Calculations on BiRh2Te3 in Pm with DFT (r2SCAN) yield a modulus of rigidity (G) of 46 GPa and an elastic modulus of 120 GPa.
With DFT (r2SCAN), we obtain for trigonal Li$_2$In in P$\bar{3}$m1 a modulus of rigidity (G) of 26 GPa and an elastic modulus of 61 GPa.
With DFT (r2SCAN), we obtain for orthorhombic copper metaborate (CuB2O4) in Pccn a modulus of rigidity (G) of 52 GPa and an elastic modulus of 139 GPa.
With DFT (r2SCAN), we obtain for triclinic Hf$_2$Zn$_2$N in P$\bar{1}$ a modulus of rigidity (G) of 63 GPa and an elastic modulus of 162 GPa.
Calculations on Y17FeMo6O36 in P1 with r2SCAN+U yield a modulus of rigidity (G) of 60 GPa and an elastic modulus of 160 GPa.
With DFT (r2SCAN), we obtain for Os2FeSb in Fm-3m a modulus of rigidity (G) of 94 GPa and an elastic modulus of 251 GPa.
With DFT (r2SCAN), we obtain for rhombohedral MgHfF$_6$ in R$\bar{3}$ a modulus of rigidity (G) of 25 GPa and an elastic modulus of 43 GPa.
With DFT (r2SCAN), we obtain for ThNi2P2 in Pnma a modulus of rigidity (G) of 59 GPa and an elastic modulus of 156 GPa.
Calculations on hexagonal NaMg$_{11}$Hf$_{11}$TiB$_{48}$ in P6/mmm with DFT (PBEsol) yield a modulus of rigidity (G) of 144 GPa and an elastic modulus of 343 GPa.
With DFT (r2SCAN), we obtain for hexagonal YPtAs in P6$_3$/mmc a modulus of rigidity (G) of 49 GPa and an elastic modulus of 129 GPa.
With DFT (r2SCAN), we obtain for tetragonal Rh$_2$Ir$_3$ in I4/mmm a modulus of rigidity (G) of 206 GPa and an elastic modulus of 514 GPa.
With DFT (r2SCAN), we obtain for Zr3NiSi3 in Cmcm a modulus of rigidity (G) of 108 GPa and an elastic modulus of 264 GPa.
Calculations on cubic MgPtTe in F$\bar{4}$3m with r2SCAN+rVV10 yield a modulus of rigidity (G) of 30 GPa and an elastic modulus of 82 GPa.
With DFT (r2SCAN), we obtain for monoclinic Mg$_2$ScO$_2$(BO$_3$) in P2/m a modulus of rigidity (G) of 90 GPa and an elastic modulus of 228 GPa.
Calculations on Ca3MgTi2O8 in P21/c with DFT (r2SCAN) yield a modulus of rigidity (G) of 47 GPa and an elastic modulus of 122 GPa.
Calculations on hexagonal ZrTaPd$_6$ in P6$_3$/mmc with DFT (r2SCAN) yield a modulus of rigidity (G) of 89 GPa and an elastic modulus of 234 GPa.
With DFT (PBEsol), we obtain for tetragonal Nb$_2$N$_3$ in P$\bar{4}$m2 a modulus of rigidity (G) of 179 GPa and an elastic modulus of 455 GPa.
Calculations on TlGa3F12 in R-3m with DFT (r2SCAN) yield a modulus of rigidity (G) of 31 GPa and an elastic modulus of 79 GPa.
With DFT (r2SCAN), we obtain for tetragonal CaRh$_2$ZnP in P4/nmm a modulus of rigidity (G) of 52 GPa and an elastic modulus of 138 GPa.
With r2SCAN+rVV10, we obtain for tetragonal RbGaGe in P4/nmm a modulus of rigidity (G) of 14 GPa and an elastic modulus of 35 GPa.
When Fe (Im-3m) is measured, the shear modulus is 82 GPa (α, 293 K) and the Young's modulus is 210 GPa (α, 293 K). Calculations on bcc Fe in Im-3m with DFT (r2SCAN) yield a modulus of rigidity (G) of 67 GPa and an elastic modulus of 177 GPa.
With r2SCAN+rVV10, we obtain for rhombohedral Li$_4$Pd$_2$SnGe in R3m a modulus of rigidity (G) of 34 GPa and an elastic modulus of 88 GPa.
In the lab, YVO4 (I41/amd) shows a Young's modulus of 133 GPa. Calculations on zircon-type YVO$_4$ with DFT (r2SCAN) yield a modulus of rigidity (G) of 53 GPa and an elastic modulus of 141 GPa.
Calculations on YAlTe3 in Cmc21 with r2SCAN+rVV10 yield a modulus of rigidity (G) of 13 GPa and an elastic modulus of 33 GPa.